Simulation summary

Calculations on Ga12CrDy4 in Im-3m with DFT (r2SCAN) yield a rms displacement along one axis at 298 K (Dy) of 0.081 Å, a rms displacement along one axis at 298 K (Cr) of 0.091 Å and a rms displacement along one axis at 298 K (Ga) of 0.094 Å.
Calculations on rhabdophane-type lanthanum(III) phosphate with DFT (r2SCAN) (remark: signs depend on the cell's orientation) yield an ions' part of the Pockels coefficient (r41) of 0.09 pm/V.
With DFT (r2SCAN), we obtain for beta-dialuminium titanium pentaoxide a rms displacement at 298 K (Al, a) of 0.056 Å, a rms displacement at 298 K (Al, b) of 0.058 Å, a rms displacement at 298 K (Al, c) of 0.067 Å, a rms displacement at 298 K (Ti, a) of 0.055 Å, a rms displacement at 298 K (Ti, b) of 0.057 Å and a rms displacement at 298 K (Ti, c) of 0.054 Å.
With r2SCAN+rVV10, we obtain for Nb2S9 in P-1 a rms displacement at 298 K (Nb, a) of 0.106 Å, a rms displacement at 298 K (Nb, b) of 0.105 Å, a rms displacement at 298 K (Nb, c) of 0.110 Å, a rms displacement at 298 K (S, a) of 0.133 Å, a rms displacement at 298 K (S, b) of 0.133 Å and a rms displacement at 298 K (S, c) of 0.134 Å.
Calculations on AlCaBaF7 in P2/c with DFT (r2SCAN) yield an isochoric specific heat at 298 K of 0.613 J/(g K).
Calculations on n-type carriers in B3 beryllium telluride with HSE06 + spin-orbit coupling yield a highest power factor over relaxation time (300 K) of 11 ×10¹⁰ W/(m K² s), a highest power factor over relaxation time (600 K) of 31 ×10¹⁰ W/(m K² s) and a highest power factor over relaxation time (900 K) of 62 ×10¹⁰ W/(m K² s).
With r2SCAN + spin-orbit coupling, we obtain for p-type conduction in SnRb2As2 in Ibam (remark: The undoped crystal's own electrons and holes change the coefficient by 10 μV/K or more up to 10¹⁸ per cm³ at 900 K, and the second set's often at heavier doping and lower temperature too. Those values hang on the gap, and on giving electrons and holes the same relaxation time. r2SCAN usually makes a gap too narrow. HSE06 gives these bands a gap of 1.59 eV) a Seebeck coefficient at 900 K (doping 1e+18 per cm³) of 692 μV/K, a Seebeck coefficient at 900 K (doping 1e+19 per cm³) of 521 μV/K, a Seebeck coefficient at 900 K (doping 1e+20 per cm³) of 326 μV/K and a Seebeck coefficient at 900 K (doping 1e+21 per cm³) of 150 μV/K.
With r2SCAN+rVV10 and r2SCAN, we obtain for UO2F2 in R-3m a strongest infrared line of 246 cm-1, a strongest infrared line's intensity of 821 km/mol, a total infrared intensity of 1755 km/mol and a highest polar longitudinal frequency of 1054 cm-1.